Calculated properties

| crystal | symmetry | functional | volume [Å³ per atom] |
|---|---|---|---|
| tetragonal WS$_2$O | P4/mmm, no. 123 | DFT (LDA) | 20 |